Simulation summary

As2I3P5 [#8]
functional: PBE+D3(BJ)
lattice constant a: 14.80 Å
lattice constant b: 3.418 Å
lattice constant c: 11.01 Å
density: 4.383 g/cm³
mean distance to the nearest neighbour: 2.491 Å
β of the conventional cell: 111.1 °

ordered Sb2Se0.5Te2.5 [#166]
functional: PBE+D3(BJ)
lattice constant a: 4.231 Å
lattice constant c: 59.12 Å
density: 6.545 g/cm³
mean distance to the nearest neighbour: 3.011 Å
shortest distance from Te to its first shell of neighbours: 2.995 Å
longest distance from Te to its first shell of neighbours: 3.145 Å

SbGaS2Te [Imm2], at 3 GPa
functional: r²SCAN
lattice constant a: 6.967 Å
lattice constant b: 8.892 Å
lattice constant c: 8.850 Å
density: 4.643 g/cm³
mean distance to the nearest neighbour: 2.433 Å
shortest distance from Sb to its first shell of neighbours: 2.507 Å

FePSe3 [#148], pressure: 1.5 GPa
functional: PBE+D3(BJ)
remark: doubtful
lattice constant a: 6.175 Å
lattice constant c: 16.27 Å
density: 6.001 g/cm³
mean distance to the nearest neighbour: 2.312 Å
shortest distance from Fe to its first shell of neighbours: 2.366 Å
longest distance from Fe to its first shell of neighbours: 2.384 Å

ordered Sn0.25Ge0.75S0.25Se0.75 [#160]
functional: PBE
lattice constant a: 4.000 Å
lattice constant c: 41.63 Å
density: 5.229 g/cm³
mean distance to the nearest neighbour: 2.706 Å

MnFePtNi [Pmmm]
functional: PBE
lattice constant a: 3.666 Å
lattice constant b: 3.776 Å
lattice constant c: 3.796 Å
density: 11.52 g/cm³
mean distance to the nearest neighbour: 2.631 Å
shortest distance from Pt to its first shell of neighbours: 2.631 Å

AlCu2InO4 [P-3m1]
functional: PBEsol
lattice constant a: 3.068 Å
lattice constant c: 11.58 Å
density: 5.858 g/cm³
mean distance to the nearest neighbour: 1.902 Å
shortest distance from Cu to its first shell of neighbours: 1.847 Å
longest distance from Cu to its first shell of neighbours: 1.854 Å

FLi2N [#187], pressure: 15 GPa
functional: PBEsol
lattice constant a: 2.858 Å
lattice constant c: 8.404 Å
density: 2.619 g/cm³
mean distance to the nearest neighbour: 1.773 Å
shortest distance from F to its first shell of neighbours: 1.956 Å
longest distance from F to its first shell of neighbours: 2.030 Å